Crystal	Symmetry	Case	Functional	Remark	Result
ordered In0.5Al0.5Sb	Cm	(010) surface, 11.2 Å thick film	DFT-PBEsol	doubtful	DOS within ~0.2 eV of E_F 0.458 states/eV per atom
Al2Zn3Mg2	-	slab model of the (010) surface, approximately 10 Å thick, indexed in the unit cell of the ordered structure	DFT-PBEsol	-	DOS within ~0.2 eV of E_F 0.427 states/eV per atom
Ag2ScY3	P4/mmm	(110) surface, 10.1 Å thick film	DFT (LDA)	-	DOS within ~0.2 eV of E_F 1.111 states/eV per atom
CuRh3	R-3m	(11-20) surface, 8.0 Å thick film	DFT-PBEsol	-	DOS within ~0.2 eV of E_F 1.408 states/eV per atom
AlRh2Mg	P4/mmm	(110) surface, 6.4 Å thick film	DFT-PBEsol	doubtful	DOS within ~0.2 eV of E_F 0.610 states/eV per atom
Co3Si	Cmcm	(001) surface, 7.3 Å thick film	DFT (r2SCAN)	-	DOS within ~0.2 eV of E_F 0.546 states/eV per atom; spin polarization near E_F -39.49 %; largest on-site spin moment 1.997 Bohr magnetons
Co3Ir2	I4/mmm	-	hybrid DFT (HSE06)	-	DOS within ~0.2 eV of E_F 0.419 states/eV per atom; spin polarization near E_F -2.48 %; largest on-site spin moment 2.173 Bohr magnetons
Ru2RhAl3	P-3m1	(10-10) surface, 7.3 Å film	DFT-PBEsol	-	DOS within ~0.2 eV of E_F 0.725 states/eV per atom
Mg6Pt2Ag	P-3m1	(10-11) surface, 14.4 Å film	DFT-PBEsol	-	DOS within ~0.2 eV of E_F 0.419 states/eV per atom
Sc3SeS2	Immm	-	optB86b-vdW	-	DOS within ~0.2 eV of E_F 0.562 states/eV per atom
InCu5	P-62m	-	DFT (r2SCAN)	-	DOS within ~0.2 eV of E_F 0.286 states/eV per atom
AlIn4N3P2	R3m	-	BEEF-vdW	-	DOS within ~0.2 eV of E_F 0.070 states/eV per atom
RhIrTi2	Cmcm	(001) surface, 8.5 Å thick film	DFT (r2SCAN)	-	DOS within ~0.2 eV of E_F 0.799 states/eV per atom
RhSb	-	(001) film, about 10 Å thick	DFT (r2SCAN)	doubtful	DOS within ~0.2 eV of E_F 0.380 states/eV per atom
Ni2SrSi	Pmmn	-	DFT (LDA)	-	DOS within ~0.2 eV of E_F 0.405 states/eV per atom
Al4CuNiRu2	I4mm	(100) surface, 8.0 Å thick film	r2SCAN+rVV10	-	DOS within ~0.2 eV of E_F 0.506 states/eV per atom
Ga3Rh	P4_2/mnm	(100) surface, 12.9 Å thick film	DFT (r2SCAN)	-	DOS within ~0.2 eV of E_F 0.356 states/eV per atom
CrTi5N6	C2/m	(010) surface, 13.3 Å thick film	hybrid DFT (HSE06)	not the ground state	DOS within ~0.2 eV of E_F 0.214 states/eV per atom; spin polarization near E_F -4.06 %; largest on-site spin moment 2.431 Bohr magnetons
AlAgCo2	P3m1	(11-20) surface, 6.7 Å thick film	hybrid DFT (HSE06)	-	DOS within ~0.2 eV of E_F 0.225 states/eV per atom; spin polarization near E_F 2.39 %; largest on-site spin moment 2.172 Bohr magnetons
BiSn2Ga2	I4/mmm	(101) surface, 3.8 Å thick film	WC	-	DOS within ~0.2 eV of E_F 0.683 states/eV per atom
LiTl	Pm-3m	(110) surface, 7.2 Å film	hybrid DFT (HSE06)	-	DOS within ~0.2 eV of E_F 0.393 states/eV per atom
PtCs3O4	I4/mmm	(100) surface, 13.5 Å thick film	hybrid DFT (HSE06)	doubtful: the cells may be in different spin or electronic states, so their differences needn't come from the stated change	DOS within ~0.2 eV of E_F 0.610 states/eV per atom
CuAuNi2	I-4m2	(100) surface, 5.5 Å thick film	DFT (LDA)	-	DOS within ~0.2 eV of E_F 1.455 states/eV per atom; largest on-site spin moment 0.492 Bohr magnetons
MoTaZr2C4	R3m	(11-20) surface, 4.8 Å thick film	r2SCAN+SOC	-	DOS within ~0.2 eV of E_F 0.344 states/eV per atom